Computed values

LiMg2NiO4 in #12 was studied in r²SCAN+U, where its volume equals 8.8 A^3/atom.
Co7Ge2 in C2/m was studied in r²SCAN, where its volume equals 11.4 A^3/atom.
CuFeO(AsO4) in #15 was studied in HSE06, where its average altermagnetic spin splitting (HSE06) equals 0.085 eV.
Within r²SCAN, NaCdAs in P4/nmm is found to have a mass density of 4.94 g/cm3, an energy above the convex hull of competing phases of 24 meV atom⁻¹ and a cohesion energy of 2.16 eV atom⁻¹.
Within HSE06, Cu3In2Ga3P2S6 in P-4m2 is found to have a theoretical band gap of 1.49 eV.
Within r²SCAN, CaRu2O5 in #14 is found to have a ΔHf of -1.69 eV atom⁻¹.
AuVSe3 in #11 was studied in r²SCAN+rVV10, where its volume equals 22.1 A^3/atom.
RuVO5 in #15 was studied in r²SCAN+rVV10, where its magnetic moment per atom equals 0.00 μB/atom.
Within r²SCAN+rVV10, In3SbS4 in P-1 is found to have a magnetic moment per atom of 0.00 μB/atom.
Within r²SCAN, CuBO2 in #122 is found to have a magnetic moment per atom of 0.00 μB/atom.
MnCuZnP2 in #62 was studied in r²SCAN+rVV10, where its volume equals 15.5 A^3/atom.
Within PBEsol+DMFT at 600 K, paramagnetic, Sr2MnZrO6 in Fm-3m is found to have a maximum instantaneous local moment along a single axis (DMFT) of 3.16 μB, a max. long-lived local moment mz (DMFT, PM phase) of 2.96 μB and a DMFT band gap in the paramagnetic phase of 2.8 eV.
CoMoOF5 in #1 was studied in r²SCAN+U+rVV10, where its max. atomic moment equals 2.62 μB, its magnetic polarization J equals 0.00 T and its ferromagnetic stabilization energy relative to the lowest competing magnetic order equals -13 meV per magnetic atom.
Ta10Au in I4/mmm was studied in r²SCAN, where its magnetic moment per atom equals 0.00 μB/atom.
MgSiO2(TeO3) in R-3 was studied in r²SCAN+rVV10, where its magnetic moment per atom equals 0.00 μB/atom.
Within the RPA on formation and cohesion (on r²SCAN's orbitals), Ta6IrAu in Pm-3 is found to have an ACFDT-RPA formation energy of -0.24 eV atom⁻¹ and a RPA cohesive energy of 7.61 eV atom⁻¹.